First-principles data

We ran r2SCAN with HSE06's shift on GeTe₄Se₅ glass (remark: a learned potential made the glass) and found that its index of refraction at 1550 nm is 3.744.
When Se-Te-Ge-As glass (30 at.% Te, 20 at.% Ge and 5 at.% As, balance Se) is calculated with r2SCAN with HSE06's shift (remark: a learned potential made the glass), the index of refraction at 1550 nm is 3.043.
When Te-Ge-Sb-Se glass (25 at.% Ge, 20 at.% Sb and 14 at.% Se, balance Te) is calculated with r2SCAN with HSE06's shift (remark: a learned potential made the glass), the index of refraction at 1550 nm is 4.538.
When Ge-Se-As glass (35 at.% Se and 25 at.% As, balance Ge) is calculated with r2SCAN with HSE06's shift (remark: a learned potential made the glass), the index of refraction at 1550 nm is 3.781.
When As-Te-Sb glass (39 at.% Te and 11 at.% Sb, balance As) is calculated with r2SCAN with HSE06's shift (remark: a learned potential made the glass), the index of refraction at 1550 nm is 4.579.
When Se-S-As glass (31 at.% S and 13 at.% As, balance Se) is calculated with r2SCAN with HSE06's shift (remark: a learned potential made the glass), the index of refraction at 1550 nm is 2.490.
We ran r2SCAN with HSE06's shift on Sb-Se-Ge glass (44 at.% Se and 10 at.% Ge, balance Sb) (remark: a learned potential made the glass) and found that its index of refraction at 1550 nm is 4.211.
When amorphous Sb33As18Se49 is calculated with r2SCAN with HSE06's shift (remark: a learned potential made the glass), the index of refraction at 1550 nm is 3.527.